DFT results

SiO2(0001) (α-quartz, 9.7 geminal SiOH/nm²), etch step (*O)2SiF2 + Cl2(g) → (*O)SiClF2 + *OCl (Cl2 breaking the Si-O back bond), simulation cell of 1.44 nm² / r²SCAN+rVV10 (remark: so low a frequency is only rough) / ν_imag(TS) (lower bound) 106 cm⁻¹